Computed values

## neutral Cd atom interacting with a neutral Os atom in vacuum, lowest-energy state found, zero impact parameter, as a function of c.m. collision energy
scalar-relativistic MP2 results
remark: not checked against measurements
distance of closest approach (at 300 eV): 0.982 Å

## neutral As atom interacting with a neutral W atom in vacuum, lowest-energy state found, zero impact parameter, as a function of c.m. collision energy
scalar-relativistic CCSD(T) results
remark: not checked against measurements; lacks spin-orbit coupling, which matters here
distance of closest approach (at 1 eV): 1.791 Å
distance of closest approach (at 3 eV): 1.729 Å
distance of closest approach (at 10 eV): 1.596 Å
distance of closest approach (at 30 eV): 1.401 Å